Computed values

According to r2SCAN+rVV10, LiAlSe2 [P-4m2] (temperature: 300, grain: 20) has a maximum directional lattice thermal conductivity at 300 K from the Boltzmann transport equation with r2SCAN of 27.97 W/(m·K), a direction-averaged phonon thermal conductivity of the isotopically pure crystal at 300 K from the Boltzmann transport equation with r2SCAN of 24.62 W/(m·K), a four-phonon contribution to the total scattering rate of heat-carrying phonons at 300 K (BTE, r2SCAN) of 16.0 %, a phonon mean-free-path at a normalised accumulated thermal conductivity of 0.5 at 300 K (Peierls–Boltzmann equation, r²SCAN) of 68.1 nm, a lattice thermal conductivity along the a axis at 300 K from the Boltzmann transport equation with r2SCAN of 27.97 W/(m·K) and a b-axis κ_l at T = 300 K obtained by solving the BTE with the r²SCAN functional of 27.97 W/(m·K).